DFT results

| formula | space group | functional | V/N [Å³/atom] |
|---|---|---|---|
| HfTe3 | P21/m, No. 11 | vdW-DF3-opt1 | 28.4 |
| Ti2SnS2Se4 | P3m1, No. 156 | r²SCAN+D3(BJ)-ATM | 22.7 |